First-principles data

Within DFT-r2SCAN, the (11-20) surface plane of sodium bismuth sulfide (NaBiS2) (R-3m) (6.1 Å film) is found to have an electron affinity (EA) of 4.0 eV. Within PET-OMat-S (machine-learned potential), LiFeF4 (Cmmm) (remark: not the ground state) is found to have a lowest zone-center optical phonon frequency (negative if imaginary) of 33.16 1/cm. Hf2CN (P4/mmm) was studied in DFT-PBE, where its electronic density of states near the Fermi level (within about 0.4 eV) equals 0.225 states/eV per atom and its mixing energy relative to HfN and HfC in the Fm-3m structure equals -66.89 meV per atom. The (100) surface plane of ordered Zr0.5Ti0.5Si (P2_1/m) (10.3 Å film) was studied in DFT-r2SCAN, where its electronic density of states near the Fermi level (within about 0.2 eV) equals 0.525 states/eV per atom.